{"formula": "Pt1 Si1 Sn1", "sg": "F4̄3m, cubic", "xc": "r2SCAN meta-GGA", "density [g/cm³]": 9.69, "energy above competing phases [meV/atom]": 171, "cohesive energy [eV/atom]": 4.82, "states at Fermi level [per eV per atom]": 0.30}
{"formula": "Mn1 Se16 V1 W6", "sg": "Amm2, orthorhombic", "xc": "r²SCAN+rVV10", "formation energy [eV per atom]": -0.61}
{"formula": "K2 Mg1 O4 Sn1(100) slab", "sg": "I4̄, tetragonal", "xc": "the study of adsorption in HSE06+D4 (starting from r²SCAN's structures)", "adsorption energy of H by HSE06+D4 [eV]": 0.21}
{"formula": "BeBCN3", "sg": "C2221", "xc": "r2SCAN meta-GGA", "volume [Å³ per atom]": 6.0}
{"formula": "NbRuB2", "sg": "Pnma", "xc": "r2SCAN meta-GGA", "shear modulus [GPa]": 114, "Young's modulus [GPa]": 300}
{"formula": "Ga1 S2 Y3(001) slab", "sg": "Immm, orthorhombic", "xc": "RPBE", "adsorption energy of N by RPBE [eV]": -1.01}
{"formula": "Al1 Mo2 Ti1", "sg": "F4̄3m, cubic", "xc": "r2SCAN meta-GGA", "density [g/cm³]": 7.14, "cohesive energy [eV/atom]": 5.10, "states at Fermi level [per eV per atom]": 0.962}
{"formula": "Ba1 Ge1 In1 Ni1 Pt1", "sg": "P4/nmm, tetragonal", "xc": "r2SCAN meta-GGA", "formation energy [eV per atom]": -0.62}
{"formula": "In2 S1 Se1(012) slab", "sg": "Pmn2₁, orthorhombic", "xc": "r²SCAN+rVV10", "surface energy [J/m²]": 0.68}
{"formula": "N10 O1 Zr10", "sg": "R3m, rhombohedral", "xc": "DFT (PBEsol)", "formation energy [eV per atom]": -1.96}
{"formula": "Ge6 Hf4 Os7", "sg": "Im3̄m, cubic", "xc": "r2SCAN meta-GGA", "bulk modulus [GPa]": 236}
{"formula": "C3 In2 Nb4", "sg": "P3̄m1, trigonal", "xc": "r²SCAN+rVV10", "volume [Å³ per atom]": 14.5}